Simulation summary

Calculations on Pb2CrO5 (basic lead chromate) [#12] with r2SCAN shifted to the HSE06 gap yield an onset of direct absorption at 1 per μm of 3.03 eV, a calculated onset above band gap of 0.38 eV, an onset of direct absorption at 10 per μm of 3.19 eV, a direct absorption at 589 nm of 0.00 per μm and an efficiency of an ideal solar cell 0.5 μm thick by direct absorption of 3.6 %.
Calculations on C15H13ClN2O [#4] with r2SCAN+rVV10 yield a nearest neighbours (H–N) of 1.02 Å, a nearest neighbours (C–H) of 1.08 Å, a nearest neighbours (C–O) of 1.24 Å, a nearest neighbours (C–N) of 1.28 Å, a nearest neighbours (C–C) of 1.38 Å and a nearest neighbours (C–Cl) of 1.73 Å.
With r2SCAN, we obtain for TiWMoCr [#216] a volume of 14.9 Å³ per atom.
Calculations on Ta4Co5Sb5 [#82] with r2SCAN yield a distance to the next valence band of 0.01 eV.
Calculations on Zr2TeSe2 [#71] with r2SCAN+rVV10 yield a states at Fermi level with spin-orbit coupling of 0.51 per eV per atom.
With r2SCAN, we obtain for TaNb [Fd-3m] a reflectance (450 nm) of 49 %, a reflectance (550 nm) of 44 %, a reflectance (633 nm) of 47 % and a reflectance (650 nm) of 50 %.
Calculations on HgCrNpO6 [#15] with r2SCAN yield a volume of 13.7 Å³ per atom.
Calculations on LaHfPd2 [#123] with r2SCAN yield a permittivity at 633 nm (ε1) of -3.2 and a permittivity at 633 nm (ε2) of 13.
Calculations on ordered Sr0.25Ca0.75O [#221] with r2SCAN yield a shear modulus of 74.3 GPa, a Young's modulus of 182 GPa, a Poisson ratio of 0.22, a density of 3.83 g/cm³, a hydrostatic bulk modulus of 110 GPa and a universal anisotropy index of 0.02.
Calculations on Ti2SiAs3 [#115] with r2SCAN yield a formation energy of -0.67 eV per atom.
Calculations on Pd6Cu5Si [#65] with r2SCAN yield a reflectance (450 nm) of 52 %, a reflectance (550 nm) of 60 %, a reflectance (633 nm) of 64 % and a reflectance (650 nm) of 65 %.
With r2SCAN, we obtain for Sc3IrSi3 [#62] a states at the Fermi level of 0.48 per eV per atom.
With r2SCAN, we obtain for ordered Zr0.5Ti1.5Ni [#12] a states at the Fermi level of 0.81 per eV per atom.
Calculations on RaAl2(CO3)2(OH)4·3H2O [#2] with r2SCAN+rVV10 yield a nearest neighbours (H–O) of 0.97 Å, a nearest neighbours (C–O) of 1.27 Å, a nearest neighbours (Al–O) of 1.85 Å and a nearest neighbours (Ra–O) of 2.81 Å.
With r2SCAN, we obtain for Bi2O2(AsO4) [#14] a mean Bader charge (Bi) of 2.13 e, a mean Bader charge (As) of 2.81 e and a mean Bader charge (O) of -1.18 e.
With r2SCAN+rVV10, we obtain for CsTi2Br9 [#13] a nearest neighbours (Ti–Br) of 2.37 Å and a nearest neighbours (Cs–Br) of 3.70 Å.